Simulation summary

titanium monoaluminide (space group P4/mmm), L1_0 phase under (001) equibiaxial tension with the out-of-plane stress relaxed by r2SCAN (remark: run without spin, though a magnetic state lies lower at the highest stress) → mean in-plane Cauchy stress at a biaxial strain of 0.8% 1.51 GPa, mean in-plane Cauchy stress at a biaxial strain of 2% 3.53 GPa, mean in-plane Cauchy stress at a biaxial strain of 4% 5.96 GPa, mean in-plane Cauchy stress at a biaxial strain of 6% 7.93 GPa
aluminium arsenide (space group F-43m), isotropic in-plane tensile strain, (100) orientation, out-of-plane lattice spacing optimized by RPBE → mean in-plane Cauchy stress at a biaxial strain of 0.8% 0.82 GPa, mean in-plane Cauchy stress at a biaxial strain of 2% 1.98 GPa, mean in-plane Cauchy stress at a biaxial strain of 4% 3.72 GPa, mean in-plane Cauchy stress at a biaxial strain of 6% 5.26 GPa, mean in-plane Cauchy stress at a biaxial strain of 8% 6.60 GPa, mean in-plane Cauchy stress at a biaxial strain of 10% 7.80 GPa